DFT results

[PBEsol] CdCuSb2 [Amm2], lattice fixed to that of AuCuSb2: DOS within ~0.2 eV of EF = 0.318 states/eV per atom, mean Fermi velocity ⟨vF⟩ = 10.38 10⁵ m/s, isotropically averaged Drude plasma energy = 6.869 eV, directionally averaged resistivity–mean free path product = 12.45 10⁻¹⁶ Ω m²
[PBEsol+SOC] NiNO2F6 [Cmmm], at 1.5 GPa: DOS within ~0.2 eV of EF = 0.671 states/eV per atom, maximum local spin moment = 0.368 μB, maximum on-site orbital magnetic moment (absolute value) = 0.042 μB
[HSEsol] B2NiY [Amm2], +1.5% [100] uniaxial strain: DOS within ~0.2 eV of EF = 0.348 states/eV per atom, mean Fermi velocity ⟨vF⟩ = 3.982 10⁵ m/s, strain-induced change in total energy = 1.753 meV atom⁻¹, applied uniaxial stress (σ > 0 for tension) = 2.750 GPa
[PBEsol] 1T-palladium diselenide, +2% strain along [0001], no Poisson relaxation: DOS within ~0.2 eV of EF = 0.416 states/eV per atom, mean Fermi velocity ⟨vF⟩ = 5.716 10⁵ m/s, strain-induced change in total energy = 1.793 meV atom⁻¹, applied uniaxial stress (σ > 0 for tension) = 1.499 GPa
[OFR2] Ba3CaN2O [P4/mmm]: DOS within ~0.2 eV of EF = 0.703 states/eV per atom
[r2SCAN] Co2GaHf [Fm-3m]: DOS within ~0.2 eV of EF = 0.327 states/eV per atom, mean Fermi velocity ⟨vF⟩ = 4.413 10⁵ m/s, spin polarisation near the Fermi level = 75.86 %, maximum local spin moment = 0.754 μB
[optB88-vdW] CrIr5 [Cmmm]: DOS within ~0.2 eV of EF = 0.786 states/eV per atom, spin polarisation near the Fermi level = 21.45 %, maximum local spin moment = 1.413 μB
[LDA] Nb5Pb [Cmmm]: DOS within ~0.2 eV of EF = 0.846 states/eV per atom